Computed values

GGA-PBEsol gives LuTiGe [P4/nmm] a calculated band gap Eg of 0.00 eV.